Simulation summary

[r2SCAN+rVV10] HfO2 (polar orthorhombic, No. 29) doped with Sc and Mo on 12.5% and 6.25% of the cation sites respectively, zero stress, one Hf26Sc4Mo2O64 special quasirandom structure (SQS): effective coordination number of Sc = 6.4, average length of bonds to Sc = 2.148 Å, effective coordination number of Hf = 6.6, average length of bonds to Hf = 2.125 Å, effective coordination number of Mo = 5.4, average length of bonds to Mo = 1.917 Å